First-principles data

According to r2SCAN+rVV10, the reaction O-H* + HfCpCl3 → O-HfCl3* + CpH (HfCpCl3 = trichloro(cyclopentadienyl)hafnium) at a full inhibitor layer of acetic acid (bound by AcOH + OH* → C2H3O2* + H2O; 3.4 per nm²) on amorphous SiO2 film surface with an areal OH density of 4.1/nm² (1.45 nm² of surface per supercell) (remark: not checked against measurements; one patch of a glass that a learned potential made; the slab has a lower form) has a transition-state energy (relative to the separated reactants) of 1.46 eV, an activation barrier (from the adsorbed state) of 2.38 eV, a shift of the transition-state energy by the inhibitor (inhibited less uninhibited surface, each at its best site) of 1.48 eV, a reaction energy (from the separated reactants to the adsorbed products) of -0.61 eV and a reaction energy (from the separated reactants to the separated products) of 0.08 eV.